Calculations on the GaO(010) surface (space group Imm2) (top layer Ga, then 2 O, from the bulk band edges) with r2SCAN meta-GGA yield an ionization potential (IP) of 6.22 eV.

Calculations on antisite La on the Zn sublattice in PdZnLa2O6 (space group P21/c) (chemical potentials set by the host's decomposition products) with r²SCAN with HSE06 band edges (remark: further charges may be stable) yield a defect formation energy at mid-gap of 2.03 eV.

Calculations on Cl at the O position in monoclinic ZrO2 (space group P21/c) (reduced coordinates (0.43, 0.17, 0.66), position 4e) with r²SCAN with HSE06 band edges (remark: further charges may be stable) yield a FWHM at 300 K of the luminescence from hole capture by a centre of charge 0 of 0.56 eV.

With r2SCAN meta-GGA, we obtain for the (110) surface of LaAu (space group Cmcm) (ending in La over Au) an E_vac − EF of 2.39 eV.

Calculations on C at the Si position neighboring Ti at the Si position in beta-Si3N4 with HSE06 hybrid DFT (remark: some electrons of C_Si–Ti_Si(-4) may be the host's own; C_Si–Ti_Si(-4) may not be converged) yield an ε(−4/−3) − Ev of 5.52 eV and an Ec − ε(−4/−3) of 0.25 eV.

With HSE06 hybrid DFT, we obtain for Ni diffusing interstitially in β-Ga2O3 (2+ charge state, unpaired electrons: 2) an Em along [0 1 0] of 0.58 eV.

With r²SCAN+rVV10 with HSE06 band edges, we obtain for C vacancy in CdC4N2H4Cl2 (space group C2/m) an unpaired-electron count n_unp at a net charge of +2 of 0.00, an unpaired-electron count n_unp at a net charge of +1 of 1, an unpaired-electron count n_unp at a net charge of 0 of 0.00 and an unpaired-electron count n_unp at a net charge of -1 of 1.

Calculations on the P–vacancy pair moving on the Si sublattice in 4H-SiC (1+ charge state) with HSE06 hybrid DFT (remark: The program warned of excitonic_instability at the lowest form or on the highest hop, so an electronic state may not be the lowest; At the highest saddle the closed shell isn't the lowest electronic state; If the spin changes on the way, to 2 unpaired electrons, the barrier in r2SCAN could be as low as 5.53 eV; If the spin changes on the way, to 2 unpaired electrons, the barrier in HSE06 could be as low as 6.24 eV) yield a migration barrier within the (0 0 1) plane of 6.94 eV and a highest transition-state energy among solute hops of 6.94 eV.

With r2SCAN meta-GGA, we obtain for the Ga3ScN4(010) surface (space group Cm) (top layer Ga3ScN4, then Ga3ScN4) an outward displacement of the outermost Sc atoms relative to the slab centre of 0.19 Å.

Calculations on N at the O position in SnHf3Sr4O12 (space group P-1) (lattice site 2i, frac. coords [0.22, 0.28, 0.46]) with r²SCAN with HSE06 band edges yield an unpaired-electron count n_unp at a net charge of +1 of 2, an unpaired-electron count n_unp at a net charge of 0 of 1 and an unpaired-electron count n_unp at a net charge of -1 of 0.00.

Calculations on Se vacancy in CdBe2Se3 (space group Fdd2) (site 16b at 0.0 0.26 0.14, in the growth that favours it most) with r²SCAN with HSE06 band edges (remark: further charges may be stable) yield a formation energy (charge +2, Fermi level at VBM) of -0.61 eV, a formation energy (charge +1, Fermi level at VBM) of 0.86 eV, a formation energy (charge 0, Fermi level at VBM) of 2.02 eV, a formation energy (charge -1, Fermi level at VBM) of 4.74 eV and a formation energy (charge -2, Fermi level at VBM) of 7.92 eV.

Calculations on the GeAsTe3(10-12) surface (space group P-31m) (top layer Te, then Te, GeAs, Te and Te) with r²SCAN+rVV10 yield a direction-averaged surface stress (tensile positive) of 0.1 N/m.